DFT results

r2SCAN+SOC predicts that AgCuCd<sub>4</sub> [No. 12] has a calculated energy gap of 0.00 eV.
HSE06 predicts that BaSrTiS<sub>4</sub> [No. 107] has a calculated energy gap of 0.54 eV.